Simulation summary

Within HSE06, orthorhombic Mg3AsN (Imma, no. 74) is found to have a computed least direct gap of 2.28 eV and a computed band gap with spin-orbit coupling of 2.20 eV.
Within r2SCAN, tetragonal GdPaO4 (I41/amd, no. 141) is found to have a bulk modulus of 207 GPa.